GeSiO4 (P63), -1% biaxial strain in the (0001) plane by MACE-MPA-0 (machine-learned potential) -> E_strained − E_unstrained 0.796 meV per atom, mean biaxial stress (tension positive) -0.759 GPa